Computed values

Task: estimate the hybrid DFT (HSE06) result for Zn₂ZrTiN₄ (P2/m).
Answer: highest phonon frequency at q = 0 for the cell used in the calculation 698.1 cm^-1

Q: What does SevenNet-0 (machine-learned potential) give for Pb₄Cd₂Se₃S₃ (C2)?
A: The highest phonon frequency at q = 0 for the cell used in the calculation is 202.7 cm^-1.

Task: estimate the PET-OMat-S (machine-learned potential) result for Sc₂TiMgN (P4/mmm).
Answer: highest phonon frequency at q = 0 for the cell used in the calculation 476.3 cm^-1

Task: estimate the DFT (r2SCAN) result for TiO₂ (C2/m) (remark: doubtful: two programs disagree under PBEsol).
Answer: highest phonon frequency at q = 0 for the cell used in the calculation 804.8 cm^-1

Q: What does r2SCAN+D3(BJ) give for MgAl₂O₄ spinel?
A: The highest phonon frequency at q = 0 for the cell used in the calculation is 777.9 cm^-1.

Q: What does PET-MAD-S 1.6 (machine-learned potential) give for MgCdS₂ (I4̄2d)?
A: The highest phonon frequency at q = 0 for the cell used in the calculation is 352.2 cm^-1.

Q: What does r2SCAN+D3(BJ)-ATM give for Ta₂SbAsO₁₀ (P4̄)?
A: The highest phonon frequency at q = 0 for the cell used in the calculation is 947.9 cm^-1 and the energy of mixing ΔE_mix (reference states: TaAsO₅ and TaSbO₅, both in space group P4/n) is 19.47 meV atom⁻¹.

Task: estimate the DFT (PBEsol) result for InGa₃N₄ (P4̄3m).
Answer: highest phonon frequency at q = 0 for the cell used in the calculation 649.2 cm^-1 and energy of mixing ΔE_mix (reference states: GaN and InN, both in space group F4̄3m) 41.71 meV atom⁻¹

Task: estimate the hybrid DFT (HSE06) result for BaMg2SeS2 (Immm).
Answer: highest phonon frequency at q = 0 for the cell used in the calculation 319.6 cm^-1 and energy of mixing ΔE_mix (reference states: BaMg₂S₃ and BaMg₂Se₃, both in space group Immm) -8.797 meV atom⁻¹

Q: What does DFT (r2SCAN) give for RaSe2 (C2/c)?
A: The highest phonon frequency at q = 0 for the cell used in the calculation is 246.6 cm^-1.

Task: estimate the HSE06+D3 result for Ca₄Cl₃FAt₄ (I4̄2m).
Answer: highest phonon frequency at q = 0 for the cell used in the calculation 286.9 cm^-1

Q: What does r2SCAN+D3(BJ) give for GeO2 (I-42d)?
A: The highest phonon frequency at q = 0 for the cell used in the calculation is 940.7 cm^-1.